Simulation summary

| crystal | case | functional | remark | effective activation Gibbs energy at 80 °C (maximum rise above the lowest preceding minimum, reactants included) [kJ/mol] | log10 of the reaction rate per bond in 1/s from the Eyring equation at 80 °C with 1 M etchant |
|---|---|---|---|---|---|
| the aqueous cleavage of the Sc-O bond of Sc(OH)F(H2O)-OSc(OH)2(H2O) (a cluster model of Sc2O3) by F⁻ | 3 further explicit waters, etchant at 1 mol/L, a path on which the metal first binds the new group | ωB97M-V/SMD//B3LYP-D4 | this method missed its lab check; the change with temperature is unreliable; the metal has fewer neighbors than in many solids, so may react far more easily than its film; the metal may hold too few waters; ωB97M-V's barriers on metals are below measured ones; forms with a further bridge, which can be much lower, were left out | 41.1 | 6.8 |